Computed values

Formula	System	Theory	Remark	Result
clean NiO(100)	etch step COF2(g) → COF (on 1 Ni and 1 O) + F (on 2 Ni), with the surface's Ni-O parted (COF2 breaking its C-F bond), 1.38 nm² surface cell	r2SCAN+rVV10	no Hubbard U; the saddle covers only a later part of the step; the saddle covers only part of the step; the saddle may be that of another motion	zero-point energy correction to the transition-state energy, relative to the separated reactants 0.03 eV
β-Si3N4(0001) (θ_F = 6.0 nm⁻², θ_NH = 6.0 nm⁻²)	etch step (*N)2SiF2 + Cl(g) → (*N)SiClF2 + *N• (Cl• breaking the Si-N back bond, from the Si side; once the site has reacted with 1 HF; the site also has a dative bond to *NH2), 1.50 nm² surface cell	r2SCAN+rVV10	the saddle covers only a later part of the step; the saddle may be that of another motion; without the halogen atom's spin-orbit coupling	zero-point energy correction to the transition-state energy, relative to the separated reactants -0.01 eV
amorphous LaAlO3	reaction La-O + H2 → La-H + H-O of one molecule with one La-O bond, at one 2.5 Å bond picked as typical, with the attacked La bonded to 8 O, and the leaving O to 1 Al and 3 La at angles of 92°, 98° and 104° to the bond	r2SCAN+rVV10	a learned potential made the glass; other bonds change too; leaves out any barrier to the bond's final parting; includes a lasting rearrangement of the glass	zero-point energy (ZPE) contribution to the transition state energy, referenced to the isolated molecule and the empty glass 0.16 eV
Si(110) with a full layer of F, one on each top Si atom	etch step (*Si)SiF3 + Br(g) → *Si• + SiBrF3(g) (Br• breaking the last Si-Si back bond; once the site has reacted with 2 F2), 1.25 nm² surface cell	r2SCAN+rVV10	without the halogen atom's spin-orbit coupling	zero-point energy correction to the transition-state energy, relative to the separated reactants -0.02 eV; zero-point vibrational energy correction to the adsorption energy before reaction 0 eV; ZPE correction to the reaction energy (separated reactants → separated products) -0.01 eV